Task: estimate the PET-OMat-S (machine-learned potential) result for AgZrNb (space group I4mm).
Answer: softest optical mode frequency at q = 0 (negative if unstable) 98.37 1/cm

Task: estimate the r2SCAN result for Ni2PtY3 (space group P4/mmm).
Answer: softest optical mode frequency at q = 0 (negative if unstable) 56.77 1/cm

Q: What does HSE06 give for AlW3Nb2 (space group R-3m)?
A: The softest optical mode frequency at q = 0 (negative if unstable) is 110.9 1/cm.

Q: What does PBEsol give for WNbB2 (space group Pmc2_1)?
A: The softest optical mode frequency at q = 0 (negative if unstable) is 128.8 1/cm, the λ_e-ph is 0.621 and the electron mean free path λ (300 K) is 5.863 nm.

Task: estimate the PBEsol result for InHf2N (space group R3m).
Answer: softest optical mode frequency at q = 0 (negative if unstable) 78.79 1/cm

Task: estimate the PBEsol result for MgCd4S2Se3 (space group R3m) (-4.5% uniaxial strain along [0001]).
Answer: softest optical mode frequency at q = 0 (negative if unstable) 24.38 1/cm

Q: What does PBEsol give for AlTi2N MAX phase (uniaxial [1-100] strain of +1%)?
A: The softest optical mode frequency at q = 0 (negative if unstable) is 105.7 1/cm.

Q: What does PBEsol give for ZnMgO2 (space group P-4m2)?
A: The softest optical mode frequency at q = 0 (negative if unstable) is 180.5 1/cm, the isotropic average of the lattice thermal conductivity tensor at room temperature is 39.67 W/m·K, the κ_lat ⊥ c at room temperature is 43.66 W/m·K, the lattice thermal conductivity in the c direction at room temperature is 31.69 W/m·K and the κ_l,avg (300 K, no isotope scattering) is 43.04 W/m·K.